Simulation summary

With rev-vdW-DF2, we obtain for a freestanding sheet of WAsBr (+0.5% in-plane biaxial strain) (remark: doubtful) a mean density of states in a window of roughly ±0.2 eV centred on EF of 0.284 states/eV per atom.

With DFT (r2SCAN), we obtain for a sheet of TaS2 (on the lattice of TaSe2) a mean density of states in a window of roughly ±0.2 eV centred on EF of 0.844 states/eV per atom.

Calculations on Os2HgZn4Ga in R-3m with RPBE yield a mean density of states in a window of roughly ±0.2 eV centred on EF of 0.415 states/eV per atom.

Calculations on Pd4AuAgSn4 in Pm (+1.5% shear strain between [100] and [010]) with DFT (r2SCAN) yield a mean density of states in a window of roughly ±0.2 eV centred on EF of 0.327 states/eV per atom, an energy difference ΔE with respect to the unstrained lattice of 0.227 meV/atom and a shear stress of 0.258 GPa.

With PBEsol+SOC, we obtain for C16 Zr2Rh (biaxially strained by -2.25% in the (001) plane) a mean density of states in a window of roughly ±0.2 eV centred on EF of 1.224 states/eV per atom.

With LAK, we obtain for orthorhombic Nb4CN3 in Cmmm (shear strain of +3% between the [001] and [100] directions) a mean density of states in a window of roughly ±0.2 eV centred on EF of 0.363 states/eV per atom.

Calculations on NbW in Cmmm (+0.75% uniaxial strain along [010]) with DFT-PBE yield a mean density of states in a window of roughly ±0.2 eV centred on EF of 0.661 states/eV per atom, a ⟨vF⟩ of 7.145 10⁵ m/s, an energy difference ΔE with respect to the unstrained lattice of 0.456 meV/atom and a uniaxial stress (tension positive) of 1.123 GPa.

With DFT (r2SCAN), we obtain for orthorhombic TiTaSe4 in Cmmm a mean density of states in a window of roughly ±0.2 eV centred on EF of 0.504 states/eV per atom.

Calculations on trigonal SnSbBr in P3m1 (at the lattice parameters of SnAsBr) with PBE+D3(BJ) yield a mean density of states in a window of roughly ±0.2 eV centred on EF of 0.525 states/eV per atom and a ⟨vF⟩ of 5.880 10⁵ m/s.

Calculations on orthorhombic HgS in Cmcm with vdW-DF2 yield a mean density of states in a window of roughly ±0.2 eV centred on EF of 0.301 states/eV per atom and a ⟨vF⟩ of 3.539 10⁵ m/s.

Calculations on orthorhombic SiC in Imm2 (at the lattice parameters of GeC) with DFT (LDA) (remark: doubtful) yield a mean density of states in a window of roughly ±0.2 eV centred on EF of 0.196 states/eV per atom.

Calculations on monoclinic EuScMn4P4 in P2/m (uniaxial [010] strain of +2.4%, laterally clamped) with DFT-PBEsol (remark: doubtful) yield a mean density of states in a window of roughly ±0.2 eV centred on EF of 0.769 states/eV per atom and a spin polarization near the Fermi level of 23.21 %.